Calculated properties

rhombohedral O$_{3}$Sn$_{2}$ in No. 148 by r2SCAN → highest Gamma-point phonon wavenumber of the calculated cell 648.4 cm⁻¹
monoclinic InSSb$_{3}$Se$_{5}$ in No. 8 by rVV10 → highest Gamma-point phonon wavenumber of the calculated cell 200.9 cm⁻¹
monoclinic Al$_{2}$Cl$_{2}$SSe in No. 6 by r²SCAN+D3(BJ) → highest Gamma-point phonon wavenumber of the calculated cell 578.6 cm⁻¹, enthalpy of mixing ΔH$_{mix}$ from the P3m1 end members AlSCl and AlSeCl 2.697 meV per atom
orthorhombic Hg$_{3}$Se$_{4}$Zn in No. 38 by PET-MAD-S 1.6 (machine-learned potential) → highest Gamma-point phonon wavenumber of the calculated cell 191.6 cm⁻¹, enthalpy of mixing ΔH$_{mix}$ from the P42/mnm end members HgSe and ZnSe 20.44 meV per atom
orthorhombic F$_{4}$H$_{4}$MgSrZn$_{2}$ in No. 65 by PET-MAD-S 1.6+D3(BJ) (machine-learned potential) → highest Gamma-point phonon wavenumber of the calculated cell 1796 cm⁻¹
tetragonal CrCuGa$_{2}$Rh$_{4}$ in No. 123, under 7.5 GPa by PET-OMat-S (machine-learned potential) → highest Gamma-point phonon wavenumber of the calculated cell 268.9 cm⁻¹
Mg2CdHgZn2Te6 in P2 by HSE06 → highest Gamma-point phonon wavenumber of the calculated cell 266.1 cm⁻¹, enthalpy of mixing ΔH$_{mix}$ from the P2 end members MgCdZnTe$_{3}$ and MgHgZnTe$_{3}$ 0.014 meV per atom
BiSbO4 in P1 by r2SCAN → highest Gamma-point phonon wavenumber of the calculated cell 732.9 cm⁻¹, enthalpy of mixing ΔH$_{mix}$ from the C2/c end members BiO$_{2}$ and SbO$_{2}$ -3.201 meV per atom
PbZnHg2S4 in I-42m by PET-MAD-S 1.6 (machine-learned potential) → highest Gamma-point phonon wavenumber of the calculated cell 301.4 cm⁻¹, enthalpy of mixing ΔH$_{mix}$ from the I-42m end members PbHg$_{3}$S$_{4}$ and PbZn$_{3}$S$_{4}$ -16.23 meV per atom
RbMgAsBr5Cl in P1 by HSE06 → highest Gamma-point phonon wavenumber of the calculated cell 283.1 cm⁻¹, enthalpy of mixing ΔH$_{mix}$ from the P312 end members RbMgAsCl$_{6}$ and RbMgAsBr$_{6}$ -0.194 meV per atom
triclinic Cu$_{2}$GeSe$_{3}$TeZn in No. 1 by PBEsol → highest Gamma-point phonon wavenumber of the calculated cell 244.4 cm⁻¹, enthalpy of mixing ΔH$_{mix}$ from the I-4 end members Cu$_{2}$ZnGeTe$_{4}$ and Cu$_{2}$ZnGeSe$_{4}$ 11.11 meV per atom
TaTi3Co2 in Fmm2 by PET-OMAD-S (machine-learned potential) → highest Gamma-point phonon wavenumber of the calculated cell 279.1 cm⁻¹, enthalpy of mixing ΔH$_{mix}$ from the I4/mcm end members Ta$_{2}$Co and Ti$_{2}$Co 11.12 meV per atom
Ag3AuTeSe in R3 by PBEsol → highest Gamma-point phonon wavenumber of the calculated cell 205.8 cm⁻¹, enthalpy of mixing ΔH$_{mix}$ from the R32 end members Ag$_{3}$AuSe$_{2}$ and Ag$_{3}$AuTe$_{2}$ -2.054 meV per atom
orthorhombic Al$_{2}$GaInP$_{4}$ in No. 25 by PBEsol → highest Gamma-point phonon wavenumber of the calculated cell 431.3 cm⁻¹, enthalpy of mixing ΔH$_{mix}$ from the Pmm2 end members InGa$_{3}$P$_{4}$ and InAl$_{3}$P$_{4}$ 0.172 meV per atom
rutile TiO2 in P42/mnm by LDA → highest Gamma-point phonon wavenumber of the calculated cell 817.7 cm⁻¹
KAgZn3S4 in Cm by r2SCAN → highest Gamma-point phonon wavenumber of the calculated cell 354.3 cm⁻¹